Calculated properties

When the reaction C2* → 2 C* on Si-terminated ZrSi2(021) (axes c < a < b) is calculated with rev-vdW-DF2 (remark: not checked against measurements), the energy change of the surface reaction, each species adsorbed on its own is -0.55 eV.
We ran RPBE//rev-vdW-DF2 on the reaction NH3* + I* → NH2* + HI* on the Rh(111) surface (remark: not checked against measurements) and found that its energy change of the surface reaction, each species adsorbed on its own is 2.13 eV.
We ran optB88-vdW//rev-vdW-DF2 on breaking of the H–O bond of surface-bound OH, giving H* and O*, on Mo(110) predosed to 10.7 O per nm² (slab cell with a surface area of 1.12 nm²) (remark: not checked against measurements; the layer rearranges into a lower form than its reference; the layer has a lower arrangement that the search missed) and found that its energy change of the surface reaction, each species adsorbed on its own is -0.47 eV.
We ran r2SCAN+rVV10 on the reaction [C2H3O2]* + Mo(C6H6)2 → [C2H3O2]Mo(C6H6)* + C6H6 at a full inhibitor layer of acetic acid (bound by AcOH + OH* → C2H3O2* + H2O; 3.4 per nm²), less one molecule per cell, on amorphous SiO2 with 4.1 OH per nm² (1.45 nm² cell) (remark: not checked against measurements; a structure isn't fully relaxed; one patch of a glass that a learned potential made; the slab has a lower form) and found that its reaction energy between isolated reactants and isolated products is 1.28 eV.